DFT results

r2SCAN meta-GGA run on Ti substituting for Al at the coincidence interface of RuAl(110) with N-terminated TiN(111), Al replaced by a solute atom 0.7 Å from the interface, coverage one solute per 1.64 nm², 13 and 21 surface cells matched, relative rotation 11.3°, TiN strained 1.7% and -1.2% (remark: not checked against measurements; an idealized interface, with no sites tried inside the TiN) finished: E_seg relative to a substitutional site in bulk RuAl (negative if bound) = -0.65 eV
r2SCAN meta-GGA run on Mn_Ru substitutional defect at the Σ7 (321)[-111] symmetric tilt GB in RuAl (CsCl type), solute on the Ru site 2.2 Å away from the interface plane, boundary area of 1.00 nm² per solute atom (remark: not checked against measurements) finished: E_seg relative to a substitutional site in bulk RuAl (negative if bound) = -0.08 eV
RPBE run on P_Ru substitutional defect at the RuAl(110)/Ti(0001) coincidence-lattice interface, 1 solute per 1.26 nm², 10:18 surface unit cell match, twist angle 5.3°, Ti strain -2.2% and -4.2% (remark: not checked against measurements; an idealized interface, with no sites tried inside the Ti) finished: segregation energy at the most stable site, relative to a substitutional site in bulk RuAl (negative = favorable segregation) = -0.38 eV
r2SCAN meta-GGA run on Co substituting for Ru at the RuAl(110)/Si-terminated 3C-SiC(111) coincidence interface, substituting on the most compressed Ru site, one solute atom per 1.64 nm², matched at 13:20 surface cells, rotated by 16.1°, SiC strained by 0.8% and -1.3% (remark: not checked against measurements; an idealized interface, with no sites tried inside the SiC) finished: E_seg relative to a substitutional site in bulk RuAl (negative if bound) = -0.07 eV